DFT results

compound  space group  theory  result
Cu3AsTe4  I-42m  r2SCAN  D(E) averaged from about 0.2 eV below to about 0.2 eV above EF 0.325 states/eV per atom
LuZr3  P4/mmm, tetragonal  vdW-DF-cx  D(E) averaged from about 0.2 eV below to about 0.2 eV above EF 1.553 states/eV per atom; ⟨vF⟩ 2.835 10⁵ m/s